Calculated properties

bare anatase TiO2(001), recoil ejection of O from the surface, O atom 0.92 Å below the topmost atom, with 3 O-Ti bonds to the surface, recoil along the outward surface normal, 1.28 nm² cell, 0 K by r2SCAN molecular dynamics (remark: not checked against measurements) -> estimated outward kinetic energy of the ejected O atom after a recoil of 11.44 eV 0.44 eV, estimated outward kinetic energy of the ejected O atom after a recoil of 12.28 eV 1.50 eV
initially bare cubic TaN(100), then modified (added O: 10.4 per nm²), recoil ejection of O from the surface, oxygen at the very top of the slab, attached through 2 O–Ta bonds, recoiling perpendicularly outward, 0 K, 0.77 nm² cell by r2SCAN molecular dynamics (remark: not checked against measurements) -> estimated outward kinetic energy of the ejected O atom after a recoil of 9.677 eV 0.36 eV, estimated outward kinetic energy of the ejected O atom after a recoil of 12.58 eV 3.40 eV